Compound; Symmetry; Case; Method; Remark; Result
lone Cr adatom at a step of Pt(100) whose edge runs along a close-packed row; -; -; transition-state theory on r²SCAN+rVV10; "this method missed its lab check on barriers; the prefactor is assumed, and may be tenfold off"; "rate per path of descending the step by exchange (25 °C) 6.2 s⁻¹; rate per path of descending the step by exchange (100 °C) 1500 s⁻¹; rate per path of descending the step by exchange (250 °C) 830000 s⁻¹; rate per path of descending the step by exchange (400 °C) 2.7e+07 s⁻¹"
isolated Ti atom adsorbed at the B-type ledge of Ru(0001) (triangular microfacet geometry); -; -; transition-state theory on PBEsol; the same calculation in r2SCAN+rVV10 missed its lab check on barriers; "rate per path of descending the step by a hop (25 °C) 0.022 s⁻¹; rate per path of descending the step by a hop (100 °C) 16 s⁻¹; rate per path of descending the step by a hop (250 °C) 28000 s⁻¹; rate per path of descending the step by a hop (400 °C) 1.7e+06 s⁻¹"
the aqueous cleavage of the Si-N bond of Si(OH)3-NH2 (a cluster model of silicon nitride) by HF2⁻; -; 2 further explicit waters, etchant at 1 mol/L, associative path; ωB97M-V/SMD//B3LYP-D4; "this method missed its lab check; the change with temperature is unreliable; ωB97M-V's Si-N barriers are far below those from measured etch rates"; "Gibbs energy barrier at 80 °C (largest rise from the reactants or any minimum reached first) 49.8 kJ/mol; log10 of the Eyring rate per bond in s⁻¹ (80 °C, 1 mol/L of etchant) 5.5"
calcium difluoride; Fm-3m, No. 225; interstitial H, spin magnetic moments of 1 and 0 μB in charge states 0 and -1, respectively; r2SCAN meta-GGA; one charge is never the lowest (negative U); "mass-weighted displacement ΔQ between the charge states (0/-1) 2.74 amu^½ Å; largest displacement of an atom between the charge states (0/-1) 0.14 Å"
Cu; Fm-3m; Ag-S pair (Ag on Cu's site and S on Cu's site), 108-site supercell, 2.79 Å apart, on lattice sites 2.53 Å apart, sharing no host neighbours; RPBE on rescaled r²SCAN geometries; the same calculation in r2SCAN missed its lab check on indium's pairs in Cu and Ag; binding energy (positive if they attract) 0.050 eV
hydroxyl-terminated cubic bixbyite Y₂O₃(111) carrying 3.1 bridging OH groups per nm², after 3.1 OH groups per nm² were each replaced by one Br; -; 1.94 nm² supercell; HSE06//r²SCAN+rVV10; -; shift of the vacuum level from the unmodified surface (against the potential deep in the slab) 1.90 eV
hydroxyl-terminated β-Ga₂O₃(010), 5.8 terminal OH and 5.8 bridging OH per nm²; -; reaction O-H* + Sn(OMe)4 → O-Sn(OMe)3* + MeOH (first ligand exchange), 1.37 nm² supercell; ωB97M-V//r²SCAN+rVV10; not checked against measurements; "reaction energy (from the separated reactants to the separated products) -0.80 eV; reaction energy (from the separated reactants to the separated products, at the best site found) -2.96 eV; reaction energy (from the separated reactants to the adsorbed products, before desorption) -2.23 eV; desorption energy of the gaseous product 1.43 eV"
Si(100)-(2×1), with one F on each dimer atom; -; "C atom (bonded to 3 H and Al; one of 2 alike) of intact adsorbed AlMe2(OiPr), coverage 0.85 per nm²"; PBEsol ΔSCF on r²SCAN+rVV10 geometries; "its lab check passed, but had no case like this; at best metastable, as a reacted form is lower"; core-level C 1s binding energy (from the vacuum level of the adsorbate-free surface, calibrated to one measured line) 289.69 eV
insertion TaF₅(g) + SiHCl(g) → Ta(SiHClF)F₄(g); -; -; ωB97X-D3(BJ); -; "Ta-F distance (broken bond, in the product) 3.58 Å; Ta-F Mayer bond order (broken bond, in the product) 0.02; Ta-Si distance (new bond in the product) 2.61 Å; Ta-Si Mayer bond order (new bond in the product) 0.92; Si-F distance (new bond in the product) 1.60 Å; Si-F Mayer bond order (new bond in the product) 1.13"
a-GaZnO (Ga:Zn = 1:1); -; "Ga atom (bonded to 4 O; 1.82 Å from the defect) at an O vacancy (charge +2; the missing O was bonded to 2 Ga and 2 Zn; nearest metals Ga at 1.8 Å, Ga at 2.0 Å, Zn at 2.1 Å, Zn at 2.6 Å and Zn at 3.4 Å)"; LAK on r²SCAN geometries; "such values missed their lab check; a learned potential made the glass"; quadrupole coupling C_Q of ⁷¹Ga 12.3 MHz
O_i near the m-HfO₂(001)/a-SiO₂ interface; -; 2.3 Å into the monoclinic HfO2 from interface 2, bonded to 3 Hf at charge 0, bonded to 3 Hf at charge -2; r2SCAN meta-GGA; "one site in one model; the defect moves or rebonds away from this site; its depth differs with its charge; the same calculation in HSE06 missed its lab check"; effective correlation energy U (charge -1) -0.04 eV
Ge(100)-(2×1), with one SH and one H on each dimer, and every SH on the same side of the row; -; recoil ejection of GeH from the surface, kick along the outward normal to the group GeH as a whole, which has 3 Ge-Ge bonds to the surface and whose Ge lies 2.34 Å below the highest atom, 1.28 nm² cell at 0 K, one trajectory after a recoil of 7.901 eV; r²SCAN molecular dynamics; -; largest displacement in the slab (as the GeH comes clear) 1.14 Å
reaction Ni(EtCp)* + H* → Ni* + EtCpH* on Al-terminated Ni2Al3(10-11); -; EtCpH: 1-ethylcyclopentadiene; rev-vdW-DF2; this method puts whole depositions too far uphill; reaction energy (each species adsorbed separately) 0.98 eV
magnesium monoxide; -; B atom occupying a Mg lattice site next to a B atom occupying a Mg lattice site, charge -1, spin 1/2, about C2v symmetry, nucleus: B with 2 O at 1.44 to 1.50 Å, 1 B at 1.55 Å and 1 Mg at 2.39 Å, part of the defect and with the most spin, mean of 2 alike; DD-PBE0 on HSE06 geometries; -; "isotropic ¹¹B hyperfine coupling a 0.18 MHz; axial ¹¹B hyperfine coupling b (A∥ = a + 2b) 27.1 MHz; quadrupole coupling eQVzz/h of ¹¹B -2.59 MHz; net spin on the atom (in its Voronoi cell) 0.323 electrons"
additional nickel atom in an a-C:H matrix with 36 atomic percent hydrogen; -; net charge +1, Fermi energy at midgap, cell average over ground-state sites; DD-PBE0 on r²SCAN geometries; "not checked against measurements; the glass is a bond-switching model"; solution energy (against a free Ni atom) -1.53 eV
bixbyite In2O3; Ia-3; vanadium (V, which isn't a vacancy) on In's site, charge +1, spin 1/2, on the In site with 6 O at a mean 2.19 Å, about C2 symmetry, nucleus: In with 6 O at 2.15 to 2.35 Å, 3.37 Å from the atom with the most spin, mean of 2 alike; HSE06 hybrid DFT; the isotropic part lacks core polarization; "isotropic ¹¹⁵In hyperfine coupling a 40.1 MHz; axial ¹¹⁵In hyperfine coupling b (A∥ = a + 2b) 0.81 MHz"
reaction AlH(CH₃)₂* + CuCl* → AlH(CH₃)₂Cl* + Cu* on Al/Cu-terminated η2-CuAl(001) (axes b < c < a); -; -; rev-vdW-DF2; this method puts whole depositions too far uphill; reaction energy (each species adsorbed separately) 0.25 eV
tetragonal strontium titanium trioxide; -; Ag atom occupying a Ti lattice site, charge -1, spin 1, about C1 symmetry, nucleus: Ti with 6 O at 1.88 to 2.05 Å, 3.93 Å from the atom with the most spin, mean of 2 alike; DD-PBE0 on HSE06 geometries; "hardly checked against measurements for such a metal; some of the distortion may be the host's own"; "isotropic ⁴⁷Ti hyperfine coupling a -4.70 MHz; axial ⁴⁷Ti hyperfine coupling b (A∥ = a + 2b) -1.11 MHz"
cubic BAs; F-43m; vacancy of As, net spin 0 μB at charge +1 and 1 μB at charge 0; DD-r²SCAN; the same atoms are lower as another defect; "transition level above valence band (+1/0) 0.69 eV; transition level below conduction band (+1/0) 1.19 eV"
interstitial O₂ molecule in 2:1:2 amorphous In-Ga-Zn oxide (ratio In:Ga:Zn); -; -; HISS; "a learned potential made the glass; not checked against measurements; it may sooner change its charge at most sites; a lower hop is often missed; one hop doesn't show how mobile it is; the sites that gave a value needn't be typical"; standard deviation over sites beside voids of the lowest single-hop barrier (charge 0, O2 moves to another place) 0.75 eV
rock-salt MgO:Ti with 1 Ti_Mg and 1 Mg vacancy in 16 formula units; -; space group I4/mmm, lowest-energy configuration sampled, fully relaxed at zero pressure; r²SCAN+rVV10; not checked against measurements; "mean bond length of Mg 2.089 Å; shortest bond of Mg 1.965 Å; effective coordination number of Mg 5.9; largest displacement of Mg from its ideal site 0.11 Å; mean bond length of Ti 1.967 Å; shortest bond of Ti 1.922 Å"
HfF₄(100) slab; -; reaction Hf* + 4 F* + 3 H2O(g) → Hf vacancy + HfF(OH)3(g) + 3 HF(g) at a top Hf atom (originally bonded to 6 F), 1.52 nm² supercell; rev-vdW-DF2//r²SCAN+rVV10; r2SCAN+rVV10 missed its lab check on which materials etch; overall reaction energy per atom removed 4.26 eV
tantalum heminitride; P-3m1, No. 164; unsupported (10-10) film with a thickness of 1.24 nm, made, 14 atomic planes, both surfaces truncated at the Ta plane 0.89 Å above the next Ta plane; r2SCAN meta-GGA; "this method missed its lab check on elements' work functions; magnetic here, unlike the bulk, perhaps spuriously"; work function 4.23 eV
4H-SiC; P63mc; B on Si's site next to Mg on Si's site, 4H polytype, charge 0, spin 3/2, on the quasi-cubic site of Si and the quasi-cubic site of Si, about C1 symmetry, nucleus: Mg with 4 C at 2.12 to 2.16 Å, part of the defect, 2.12 Å from the atom with the most spin; r²SCAN on HSE06 geometries; the ground state is unsure; net spin on the atom (in its Voronoi cell) 0.146 electrons